Calculated properties

According to HSE06 on r2SCAN geometries, an O atom (bonded to 2 In, 1 Ga and 1 Zn; 2.38 Å from the defect) at an O vacancy (charge +2; the missing O was bonded to 2 In and 1 Ga; nearest metals In at 2.1 Å, In at 2.5 Å, Ga at 2.6 Å, Ga at 3.2 Å and Zn at 3.6 Å) in low-density amorphous structure of InGaZnO4 at 5.53 grams per cubic centimetre (remark: such values missed their lab check; a learned potential made the glass; includes a lasting rearrangement of the glass) has a C_Q(¹⁷O) of -0.87 MHz.